bixbyite In$_2$O$_3$ (Ia$\bar{3}$), (N$_{\mathrm{O}}$ + Zn$_{\mathrm{In}}$) complex, charge -1, spin 1/2, on the In site with 6 O at a mean 2.19 Å, about C1 symmetry, nucleus: O with 3 In at 2.13 to 2.22 Å and 1 Zn at 2.20 Å, 2.92 Å from the atom with the most spin / HSE06 hybrid DFT / net p spin on the atom (in its PAW sphere) 0.019 electrons
monoclinic HfO$_2$, (Ti$_{\mathrm{Hf}}$ + Zr$_{\mathrm{Hf}}$) complex, charge +1, spin 1/2, about C1 symmetry, nucleus: O with 1 Ti at 2.06 Å, 1 Zr at 2.24 Å and 1 Hf at 2.27 Å, with the most spin / HSE06 hybrid DFT / net p spin on the atom (in its PAW sphere) 0.661 electrons
ordered Hf$_{0.5}$Zr$_{0.5}$O$_2$ (Pc), (Al$_{\mathrm{Hf}}$ + Y$_{\mathrm{Zr}}$) complex, polar orthorhombic phase, Hf and Zr in alternate (001) planes, charge -1, spin 1/2, about C1 symmetry, nucleus: O with 1 Al at 1.93 Å, 1 Hf at 2.37 Å and 1 Y at 2.45 Å, with the most spin / HSE06 hybrid DFT (remark: this charge is never the stable one) / net p spin on the atom (in its PAW sphere) 0.660 electrons
α-Al2O3 (R-3c), interstitial Ni, charge -1, spin 1/2, about C1 symmetry, nucleus: O with 4 Al at 1.81 to 2.01 Å and 1 Ni at 2.22 Å, 2.22 Å from the atom with the most spin / HSE06 hybrid DFT (remark: this charge is never the stable one) / net p spin on the atom (in its PAW sphere) 0.052 electrons